{"formula": "CuGa₂Si₂", "sg": "No. 164", "xc": "r2SCAN", "atomic volume [Å³/atom]": 17.7}